Simulation summary

- SnHf3O8 [C2/c, #15]: SevenNet-l3i5 (machine-learned potential) energy relative to the ordered Amm2 structure -2.499 meV atom⁻¹
- Al2In4B2Sb3As5 [C2, #5]: DFT-r2SCAN energy relative to the ordered Amm2 structure -3.926 meV atom⁻¹
- Nb2CN [Cmmm, #65], P4/mmm order: PET-OMAD-S (machine-learned potential) energy relative to the ordered Amm2 structure 17.59 meV atom⁻¹
- ordered Ba0.5Sr0.5ZrO3 [P4/mmm, #123]: DFT (LDA) (remark: doubtful: it includes the strain energy of another functional's geometry) energy relative to the ordered Amm2 structure 2.753 meV atom⁻¹
- BAl3As4 [Amm2], Imm2 order: PW91 (remark: doubtful: it includes the strain energy of another functional's geometry) energy relative to the ordered Amm2 structure -0.018 meV atom⁻¹